First-principles data

Ba4NiSbO8 [Cmmm] (at 300 K) was studied in r2SCAN+U, where its median free path (heat carriers) equals 39 nm, its median speed (heat carriers) equals 2.6 km/s and its median lifetime (heat carriers) equals 13 ps.

Within r²SCAN, Eu2FeH6 [Fm-3m] (at 300 K) is found to have a median free path (heat carriers) of 100 nm, a median speed (heat carriers) of 2.3 km/s and a median lifetime (heat carriers) of 43 ps.